First-principles data

Bi4Sc4Se3Te (I4mm)
functional: DFT (PBEsol)
atomic volume: 25 A^3/atom